Ba4BiBr3 (space group Cmmm)
functional: r2SCAN+rVV10
CIELAB lightness L*: 47
colour parameter a*: -6
CIELAB yellow-blue coordinate b*: -5
CIELAB chroma C*: 8

Zr-Nb-Ru compound Zr2Nb2Ru (space group I4/mmm)
functional: r2SCAN
CIELAB lightness L*: 81
colour parameter a*: -1
CIELAB yellow-blue coordinate b*: 2
CIELAB chroma C*: 2

Sr4Sb2N (space group I4/mmm)
functional: r2SCAN+rVV10
CIELAB lightness L*: 52
colour parameter a*: -1
CIELAB yellow-blue coordinate b*: -13
CIELAB chroma C*: 13

Th2RuPt3Si4 (space group P-4m2)
functional: r2SCAN
CIELAB lightness L*: 76
colour parameter a*: -1
CIELAB yellow-blue coordinate b*: 2
CIELAB chroma C*: 2

Sr-Pt-In-Ga compound Sr2Pt4InGa3 (space group P-4m2)
functional: r2SCAN
CIELAB lightness L*: 83
colour parameter a*: -4
CIELAB yellow-blue coordinate b*: 8
CIELAB chroma C*: 9

Ba2Pd3Ga5 (space group Ibam)
functional: r2SCAN
CIELAB lightness L*: 81
colour parameter a*: -1
CIELAB yellow-blue coordinate b*: 14
CIELAB chroma C*: 14

Ba-Sc-Mg-Sn compound Ba2ScMg3Sn4 (space group P-4m2)
functional: r2SCAN
CIELAB lightness L*: 74
colour parameter a*: 0.00
CIELAB yellow-blue coordinate b*: 1
CIELAB chroma C*: 2

BaAuSnGe2 (barium gold tin germanide) (space group I4mm)
functional: r2SCAN
CIELAB lightness L*: 78
colour parameter a*: 3
CIELAB yellow-blue coordinate b*: 0.00
CIELAB chroma C*: 3